DFT results

Compound	Symmetry	System	Theory	Remark	Result
amorphous InGaZnO4 (cooled at 270 K/ps)	-	O atom (bonded to 1 In, 1 Ga and 2 Zn at 1.86 to 2.29 Å), defect-free, quenched sample 6	HSE06 on r2SCAN geometries	such values missed their lab check; a learned potential made the glass	quadrupole coupling C_Q of ¹⁷O -3.35 MHz
the V adatom on Al-terminated D022 Al3V(101)	-	ideal cut, lowest-energy termination	PBEsol	the same calculation in r2SCAN missed its lab check on pure metals' adatoms; its lowest form is V on Al's site plus Al adatom; uses lower magnetic states in which it wasn't relaxed; this ideal face wouldn't be stable in equilibrium	migration barrier (along [010]) 1.38 eV; activation energy of diffusion, formation plus migration (along [010], stoichiometric crystal at 300 °C) 1.67 eV; saddle-point energy relative to the unreconstructed defect (along [010]) 0.66 eV
zincblende boron phosphide	F-43m, cubic	Feᵢ	HSE06	-	distance from the Fe atom to its nearest neighbour, B (charge +1) 2.03 Å; distance from the Fe atom to its nearest neighbour, B (charge 0) 2.01 Å
an O vacancy holding one H in amorphous In-Ga-Zn oxide (In:Ga:Zn = 4:2:3)	-	mean over 3 sites with 1 In + 1 Ga + 1 Zn around the site	HSE06	a learned potential made the glass; not checked against measurements; leaves out levels buried in the valence band; some of its traps are shallow in r2SCAN, and may ionise in a larger cell	filled Kohn-Sham defect level relative to the conduction band minimum (charge -1) -0.80 eV
anatase cell of 16 TiO₂ units in which tantalum replaces 1 of the titanium atoms and nitrogen replaces 1 of the oxygen atoms	-	unstressed, most stable arrangement identified, Pm space group	r2SCAN+rVV10	not checked against measurements	shortest lattice constant 3.776 Å; middle lattice constant 3.797 Å; longest lattice constant 9.568 Å; volume per formula unit 34.29 Å³; largest displacement from an ideal site 0.08 Å
In-Ga-Zn oxide (amorphous, 4:1:1 metal atomic ratio)	-	O atom (bonded to 2 In, 1 Ga and 1 Zn; 3.93 Å from the defect) at an O vacancy holding two H (charge 0; as two H on metals; the missing O was bonded to 3 In and 1 Zn; nearest metals In at 2.1 Å, In at 2.1 Å, In at 2.1 Å, In at 3.3 Å and In at 3.8 Å)	r2SCAN	such values missed their lab check; a learned potential made the glass; includes a lasting rearrangement of the glass	quadrupole coupling C_Q of ¹⁷O 2.25 MHz; field-gradient asymmetry η 0.84
4H-SiC	P63mc	Co on C's site, 4H polytype, quasi-cubic (k) C site, charge -1, Co relaxed off the site, like an interstitial beside a vacancy	PBEsol	from a small supercell, whose images affect the defect strongly	distance from Co to C (the nearest C among the neighbors of Co and of its starting site) 2.03 Å; stretching force constant between Co and C (the nearest C among the neighbors of Co and of its starting site) 8.3 eV/Å²; distance from Co to C (the 2nd to 3rd nearest C among the neighbors of Co and of its starting site) 2.06 Å; stretching force constant between Co and C (the 2nd to 3rd nearest C among the neighbors of Co and of its starting site) 6.4 eV/Å²; distance from Co to Si (the 3 nearest Si among the neighbors of Co and of its starting site) 2.11 Å; stretching force constant between Co and Si (the 3 nearest Si among the neighbors of Co and of its starting site) 11.5 eV/Å²
the 180° domain wall on (100) in polar orthorhombic (Pca21) HfO2	-	with the tetragonal pattern kept and the polar layers in register	r2SCAN+rVV10	not checked against measurements	wall energy 275.9 mJ/m²; barrier for the whole wall to move one step (with oxygen staying in its cation tetrahedron) 112.8 mJ/m²; field that removes the barrier for the whole wall to move at 0 K (with oxygen staying in its cation tetrahedron) 14 MV/cm; change in polarization across the wall (with oxygen staying in its cation tetrahedron) 108.0 μC/cm²; expansion across the wall 2 pm
Ru (0001), bare	-	bis(2,4-dimethylpentadienyl)ruthenium adsorbed on a full inhibitor layer of acetic acid (bound by AcOH → C2H3O2* + ½ H2; 7.6 per nm²), less one molecule per cell,, 1.57 nm² supercell, gas pressure 10 Pa	transition-state theory on optB88-vdW//r2SCAN+rVV10	not checked against measurements; with estimated vibrations	log10 of the equilibrium fractional coverage by the intact molecule, ignoring reactions (250 °C) -8.7
initially bare TiN(100), then modified (N replaced by 2 O: 5.6 per nm²)	-	recoil ejection of O from the surface, 11.93 eV O recoil perpendicular to and away from the surface, site 0.02 Å below the outermost atom, 2 O–Ti surface bonds, cell area 0.71 nm², 0 K, one run	r2SCAN molecular dynamics	-	force pulling the O back (at 43.87 fs) 1.19 eV/Å; force pulling the O back (at 53.8 fs) 0.79 eV/Å; force pulling the O back (at 64.36 fs) 0.43 eV/Å
gaseous SiCl2BrI	-	name: bromodichloroiodosilane	B2GP-PLYP-D3(BJ)//ωB97X-D3(BJ)	not checked against measurements	adiabatic electron affinity 1.28 eV; anion vertical detachment energy 2.72 eV
otherwise clean Si(001)-2×1, with its top layer of Ge	-	reaction PH* → P* + H* (decomposition of an adsorbed fragment; the group's H moves to a surface Ge atom that is bonded to its site) bridging neighbouring atoms of two dimers in one row (Ge and Ge), 2.36 nm² cell	HSE06-D3(BJ)//r2SCAN+rVV10	not checked against measurements; the surface rearranged as it relaxed	reaction energy (to the product, at the best site found) -0.84 eV
bond scission in a free IrH(PF₃)₃ molecule to form IrH(PF₃)₂ and PF₃	-	-	PBE0-D3(BJ)//ωB97X-D3(BJ)	not checked against measurements	bond dissociation energy at 0 K 2.26 eV
MeOH adsorbed on hydroxylated α-Al2O3(0001), with 15.3 bridging OH per nm²	-	coverage 0.73 per nm², intact	RPA+rSE@PBEsol//r2SCAN+rVV10	not checked against measurements	adsorption energy (negative if bound) -0.67 eV
gas-phase ligand exchange IrCp(CO)2 + AlCl3 → IrCl(CO)2 + AlCpCl2	-	-	transition-state theory with Eckart tunneling on PW6B95-D3(BJ)//ωB97X-D3(BJ)	not checked against measurements; in ωB97M-V at 300 °C it's limited by the products' separation, so only an upper bound; one step's saddle wasn't found in DFT; the pair may be trapped as a complex	log10 of the rate constant in cm³ molecule⁻¹ s⁻¹ (100 °C, high-pressure limit) -27.5; log10 of the rate constant in cm³ molecule⁻¹ s⁻¹ (200 °C, high-pressure limit) -23.3; log10 of the rate constant in cm³ molecule⁻¹ s⁻¹ (300 °C, high-pressure limit) -20.6; log10 of the rate constant in cm³ molecule⁻¹ s⁻¹ (400 °C, high-pressure limit) -18.7
CH₃C(CH₂)NH₂/NiSi₂(111) (Si-terminated)	-	-	detailed balance with unit sticking on r2SCAN+rVV10//rev-vdW-DF2	the same calculation in rev-vdW-DF2 missed its lab check on binding energies	log10 of the desorption rate constant in s⁻¹ (200 °C) 3.7; log10 of the desorption rate constant in s⁻¹ (300 °C) 6.0; log10 of the desorption rate constant in s⁻¹ (400 °C) 7.6